## In5Sn [No. 155], (10-10) surface, film thickness 6.6 Å
HSE06 results
work function: 3.99 eV

## AgAuMn [No. 107], (110) surface, film thickness 4.7 Å
HSE06 results
work function: 4.25 eV

## Si2V3 [No. 127], (100) surface, film thickness 12.6 Å
MS1 results
work function: 4.42 eV

## Mn2ZnZr3 [No. 123], (110) surface, film thickness 9.0 Å
WC results
work function: 3.62 eV

## MgYAl [P63/mmc], (10-10) surface, 13.1 Å film
PBEsol results
work function: 3.58 eV

## CoGeMgRu [No. 216], (110) surface, film thickness 18.8 Å
r²SCAN+rVV10 results
work function: 4.32 eV

## CrW2, thin film exposing the (101) face, around 12 Å thick, {310} surface in the parent cubic setting, substitutional Mn on the outermost W sites
PBEsol results
remark: doubtful
work function: 4.26 eV

## As2MoSc6 [No. 189], (10-10) surface, film thickness 6.3 Å
r²SCAN results
work function: 2.95 eV

## AgGaLaSc [No. 216], (110) surface, film thickness 10.1 Å
HISS results
work function: 3.19 eV

## In2PdZr [No. 63], (110) surface, film thickness 8.1 Å
MS1 results
work function: 3.40 eV

## Ir4Sc3Ti [No. 123], (110) surface, film thickness 8.7 Å
BLYP results
work function: 3.42 eV

## Cu2NiTi, thin film exposing the (001) face, film thickness ca. 10 Å, Miller indices {001} in the underlying tetragonal lattice, Co substitution at the outermost Cu positions
optB86b-vdW results
work function: 4.55 eV

## BiSbSc2 [No. 57], (010) surface, film thickness 10.8 Å
optB86b-vdW results
work function: 4.75 eV

## Pt2RuSc3 [No. 164], (10-10) surface, film thickness 15.8 Å
r²SCAN results
work function: 3.55 eV

## C3Ti3V [No. 63], (001) surface, film thickness 8.6 Å
HSE06 results
work function: 3.93 eV

## Cu4La3Pt2, thin film exposing the (001) face, film thickness ca. 8 Å, Miller–Bravais indices {10-11} in the hexagonal parent, Au substitution at the outermost Cu positions
r²SCAN results
work function: 3.34 eV

## Pt3Sn2 [No. 62], (001) surface, film thickness 8.8 Å
N12 results
work function: 4.54 eV

## AgCaGa4 [No. 12], (110) surface, film thickness 10.2 Å
PBEsol results
work function: 4.13 eV

## In2MgSr3 [No. 123], (110) surface, film thickness 8.6 Å
N12 results
work function: 2.81 eV

## AgAu4Nb [No. 123], (110) surface, film thickness 8.1 Å
PBEsol results
work function: 4.79 eV

## AlO4Sr2 [No. 139], (100) surface, film thickness 9.4 Å
PBEsol results
work function: 4.92 eV

## La3SSb2 [No. 164], (10-10) surface, film thickness 7.7 Å
r²SCAN results
work function: 2.79 eV

## Au6BaSr2, thin film exposing the (10-10) face, film thickness ca. 7 Å, Miller–Bravais indices {11-20} in the hexagonal parent, Pt substitution at the outermost Au positions
HSE06 results
work function: 3.93 eV

## Nb3Pd2 [No. 139], (101) surface, film thickness 5.5 Å
HSE06 results
work function: 4.24 eV